IrCo$_{2}$Al$_{3}$ [Cmmm, orthorhombic] by PBEsol -> minimum optical phonon frequency ω$_{min}$ at the Γ point (imaginary modes negative) 129.9 cm-1, electron-phonon interaction constant lambda 0.083, electron mean free path at 300 K 55.50 nm
β-plumbic oxide, +2.4% biaxial strain in the (100) plane by PBEsol -> minimum optical phonon frequency ω$_{min}$ at the Γ point (imaginary modes negative) 66.77 cm-1
NiLi$_{3}$ [P4/mmm, tetragonal] by PBEsol -> minimum optical phonon frequency ω$_{min}$ at the Γ point (imaginary modes negative) 100.9 cm-1
Zr$_{2}$N$_{2}$Te [P6$_{3}$/mmc, hexagonal] by PBEsol -> minimum optical phonon frequency ω$_{min}$ at the Γ point (imaginary modes negative) 69.83 cm-1